DFT results

GaAlSbAs (space group R3m) was studied in r²SCAN + spin-orbit coupling (remark: The undoped crystal's own electrons and holes change the coefficient by 10 μV/K or more up to 10¹⁹ per cm³ at 300 K, up to 10¹⁹ at 600 K and up to 10²⁰ at 900 K, and the second set's often at heavier doping and lower temperature too. Those values, of which some even have their sign reversed, hang on the gap, and on giving electrons and holes the same relaxation time. r2SCAN usually makes a gap too narrow. HSE06 gives these bands a gap of 0.04 eV), where its undoped Seebeck coefficient at 300 K equals -23 uV/K, its undoped Seebeck coefficient at 600 K equals -35 uV/K and its undoped Seebeck coefficient at 900 K equals -38 uV/K. Within r²SCAN + spin-orbit coupling, RhAsO₄ (space group I4₁md) (remark: The undoped crystal's own electrons and holes change the coefficient by 10 μV/K or more up to 10¹⁹ per cm³ at 300 K, up to 10²⁰ at 600 K and up to 10²¹ at 900 K, and the second set's often at heavier doping and lower temperature too. Those values, of which some even have their sign reversed, hang on the gap, and on giving electrons and holes the same relaxation time. r2SCAN usually makes a gap too narrow. HSE06 gives these bands a gap of 1.50 eV) is found to have an undoped Seebeck coefficient at 300 K of -289 uV/K, an undoped Seebeck coefficient at 600 K of -195 uV/K and an undoped Seebeck coefficient at 900 K of -165 uV/K. Within HSE06 + spin-orbit coupling, IrBiAs (space group P2₁/c) is found to have an undoped Seebeck coefficient at 300 K of 120 uV/K, an undoped Seebeck coefficient at 600 K of 69 uV/K and an undoped Seebeck coefficient at 900 K of 35 uV/K. Within r²SCAN + spin-orbit coupling, HfTi₂N₄ (space group Cmcm) (remark: The undoped crystal's own electrons and holes change the coefficient by 10 μV/K or more up to 10²¹ per cm³ at 300 K, up to 10²¹ at 600 K and up to 10²¹ at 900 K, and the second set's often at heavier doping and lower temperature too. Those values hang on the overlap, and on giving electrons and holes the same relaxation time. r2SCAN can close a real gap. HSE06 gives these bands no gap) is found to have an undoped Seebeck coefficient at 300 K of 2 uV/K, an undoped Seebeck coefficient at 600 K of 2 uV/K and an undoped Seebeck coefficient at 900 K of 3 uV/K. Within HSE06 + spin-orbit coupling, Ag₂InGaSe₄ (space group I4̄) is found to have an undoped Seebeck coefficient at 600 K of -710 uV/K and an undoped Seebeck coefficient at 900 K of -486 uV/K. Within r²SCAN + spin-orbit coupling, Ta2Co2AlSb (space group I-42d) (remark: The undoped crystal's own electrons and holes change the coefficient by 10 μV/K or more up to 10¹⁹ per cm³ at 900 K, and the second set's often at heavier doping and lower temperature too. Those values hang on the gap, and on giving electrons and holes the same relaxation time. HSE06 gives these bands a gap of 1.31 eV) is found to have an intrinsic Saa(600 K) of 33 uV/K, an intrinsic Saa(900 K) of -131 uV/K, an intrinsic Scc(600 K) of -349 uV/K and an intrinsic Scc(900 K) of -301 uV/K. Within r²SCAN + spin-orbit coupling, HgCd2Te3 (space group Cc) (remark: The undoped crystal's own electrons and holes change the coefficient by 10 μV/K or more up to 10¹⁸ per cm³ at 600 K and up to 10¹⁹ at 900 K, and the second set's often at heavier doping and lower temperature too. Those values, of which some even have their sign reversed, hang on the gap, and on giving electrons and holes the same relaxation time. r2SCAN usually makes a gap too narrow. HSE06 gives these bands a gap of 0.72 eV) is found to have a Seebeck coefficient S of the undoped material at 300 K along the principal axis of lowest conductivity of -508 uV/K, a Seebeck coefficient S of the undoped material at 600 K along the principal axis of lowest conductivity of -247 uV/K and a Seebeck coefficient S of the undoped material at 900 K along the principal axis of lowest conductivity of -164 uV/K. TiRuIrIn (space group F4̄3m) was studied in r²SCAN + spin-orbit coupling (remark: The undoped crystal's own electrons and holes change the coefficient by 10 μV/K or more up to 10²⁰ per cm³ at 300 K, up to 10²⁰ at 600 K and up to 10²⁰ at 900 K, and the second set's often at heavier doping and lower temperature too. Those values, of which some even have their sign reversed, hang on the overlap, and on giving electrons and holes the same relaxation time. HSE06 gives these bands a gap of 0.26 eV), where its undoped Seebeck coefficient at 300 K equals -28 uV/K, its undoped Seebeck coefficient at 600 K equals -9 uV/K and its undoped Seebeck coefficient at 900 K equals 9 uV/K. NbNiTe₅ (space group Cmcm) was studied in r²SCAN + spin-orbit coupling (remark: The undoped crystal's own electrons and holes change the coefficient by 10 μV/K or more up to 10²¹ per cm³ at 300 K, up to 10²¹ at 600 K and up to 10²¹ at 900 K, and the second set's often at heavier doping and lower temperature too. Those values, of which some even have their sign reversed, hang on the overlap, and on giving electrons and holes the same relaxation time. r2SCAN can close a real gap. HSE06 gives these bands no gap), where its intrinsic Saa(300 K) equals 2 uV/K, its intrinsic Saa(600 K) equals 4 uV/K, its intrinsic Saa(900 K) equals 8 uV/K, its b-axis Seebeck coefficient αb (undoped, T = 300 K) equals 14 uV/K, its b-axis Seebeck coefficient αb (undoped, T = 600 K) equals 22 uV/K and its b-axis Seebeck coefficient αb (undoped, T = 900 K) equals 28 uV/K. CsCu₃O₂ (space group P3̄m1) was studied in r²SCAN + spin-orbit coupling, where its intrinsic Saa(900 K) equals 6 uV/K and its intrinsic Scc(900 K) equals -1111 uV/K. Within r²SCAN + spin-orbit coupling, AgAl₃As₂Te₂ (space group P4̄m2) (remark: The undoped crystal's own electrons and holes change the coefficient by 10 μV/K or more up to 10¹⁸ per cm³ at 900 K, and the second set's often at heavier doping and lower temperature too. Those values hang on the gap, and on giving electrons and holes the same relaxation time. r2SCAN usually makes a gap too narrow. HSE06 gives these bands a gap of 1.46 eV) is found to have an undoped Seebeck coefficient at 600 K of -216 uV/K and an undoped Seebeck coefficient at 900 K of -152 uV/K. Within r²SCAN + spin-orbit coupling, K₂Sn₂S₅ (space group C2/c) is found to have an undoped Seebeck coefficient at 900 K of -671 uV/K.